Computed values

We ran rev-vdW-DF2 on a sheet of BiIn2SbTe6 in Pm (2 layers) (remark: doubtful: the gap is so narrow that the bands may be crossed or inverted) and found that its calculated lowest direct bandgap is 0.233 eV.